- Zr$_{6}$Al$_{2}$GaC$_{3}$ [C2/m], (001) biaxial strain, ε = -3%: r2SCAN (remark: without LO-TO splitting) maximum zone-center phonon frequency (no LO-TO splitting) 623 1/cm